Si(111), with one H on each top Si atom, then modified (H replaced by Cl: 0.9 per nm²), recoil ejection of SiCl from the surface, kick along the outward normal to the group SiCl as a whole, which has 3 Si-Si bonds to the surface and whose Si lies 2.09 Å below the highest atom, 1.15 nm² cell at 0 K, one trajectory after a recoil of 9.622 eV
functional: r2SCAN molecular dynamics
force pulling the SiCl back (at 126.26 fs): 0.22 eV/Å